DFT results

## SiPh(OMe)3 adsorbed on amorphous SiO2 with 4.1 Si-CH3 per nm², coverage 0.69 per nm², intact
r2SCAN+rVV10 results
remark: one small patch, and a learned potential made the glass
deformation energy of the surface: 0.02 eV
deformation energy of the adsorbate: 0.02 eV
interaction energy of the deformed adsorbate and surface: -0.89 eV
nonlocal dispersion term of the adsorption energy: -0.64 eV

## Al3Ti (I4/mmm), 0.2 at.% excess Al, D022 structure
PBEsol + transition-state theory with r2SCAN vibrations results
remark: the same calculation in r2SCAN missed its lab check on diffusion in compounds
Arrhenius activation energy at 300 °C of the net-transport (not tracer) diffusivity of Al (in the basal plane): 3.06 eV
log10 of the net-transport (not tracer) diffusivity of Al in cm²/s at 100 °C (in the basal plane): -42.9
log10 of the net-transport (not tracer) diffusivity of Al in cm²/s at 300 °C (in the basal plane): -28.5
log10 of the net-transport (not tracer) diffusivity of Al in cm²/s at 400 °C (in the basal plane): -24.5

## Al in place of one Ti atom 2.2 Å below the TiN(100) surface
r2SCAN+rVV10 on rescaled rev-vdW-DF2 geometries results
remark: the same calculation in rev-vdW-DF2 missed its lab check on pure metals
substitution energy (Al taken from solid Al, Ti returned to solid Ti): 1.71 eV
segregation energy (from the like site 4.2 Å deep, negative if this site is favored): 0.08 eV

## clean RuAl(110) slab, C atom (in C2H5Ga; bonded to 2 H, C and Ga) of reacted GaEt3 (split into C2H5Ga (on Al and Ru) and 2 × C2H5 (on Ru)), adsorbate coverage of 1.00 per nm²
RPBE ΔSCF on r2SCAN+rVV10 geometries results
remark: not checked against measurements; other products may be lower
core-level C 1s binding-energy shift (relative to C bonded to 2 H, C and Ga in gaseous GaEt3, after adding the adsorbate-free surface's work function): -0.87 eV